Formula, Functional, Work of separation (WoS) [J/m^2], Shortest distance across the interface [angstrom], Φ(Ni₃Sn₄) − Φ(HgIn) [eV]
monoclinic Ni₃Sn₄(20-1)/rhombohedral HgIn(10-14) interface, r2SCAN+rVV10, 1.77, 2.53, 0.22